DFT results

When the point defect Al(Co) in Co₂FeSi in No. 225 (on 1 of 16 sublattice sites) is calculated with LDA (remark: doubtful: it includes the strain energy of another functional's geometry), the substitutional energy is 1.04 eV.